Simulation summary

Formula & Symmetry & Functional & Result \\
\hline
BaRh$_{2}$Cu$_{3}$ & Cmcm & r2SCAN & ρλ along the worst axis 94.1 ×10⁻¹⁶ Ω m² \\
Sc3PtIn2 & Cmmm & r2SCAN & ρλ along the worst axis 25.9 ×10⁻¹⁶ Ω m² \\
Y3IrSn & Cmcm & r2SCAN & ρλ along the worst axis 26.4 ×10⁻¹⁶ Ω m² \\
CaIr$_{4}$Ge$_{6}$ & I-42m & r2SCAN & ρλ along the worst axis 179 ×10⁻¹⁶ Ω m² \\
La$_{2}$AuAl & P4/mmm & r2SCAN & ρλ along the worst axis 15.8 ×10⁻¹⁶ Ω m² \\
Ca2YZn6 & P6/mmm & r2SCAN & ρλ along the worst axis 13.0 ×10⁻¹⁶ Ω m² \\
PtIn$_{6}$Bi$_{2}$ & P-62m & r2SCAN+rVV10 & ρλ along the worst axis 20.5 ×10⁻¹⁶ Ω m² \\
Fe$_{2}$Pt$_{9}$In & P4/mmm & r2SCAN & ρλ along the worst axis 21.0 ×10⁻¹⁶ Ω m² \\
Y5Ga2Bi & I4/mcm & r2SCAN & ρλ along the worst axis 38.1 ×10⁻¹⁶ Ω m² \\
Pr$_{2}$Bi & I4/mmm & r2SCAN+rVV10 & ρλ along the worst axis 44.8 ×10⁻¹⁶ Ω m²; transport spin polarization 34 % \\
LaSc$_{2}$Zn$_{3}$ & P4/mmm & r2SCAN & ρλ along the worst axis 30.2 ×10⁻¹⁶ Ω m²; transport spin polarization -19 % \\
ScAu$_{7}$Zn$_{5}$ & Imm2 & r2SCAN & ρλ along the worst axis 16.5 ×10⁻¹⁶ Ω m² \\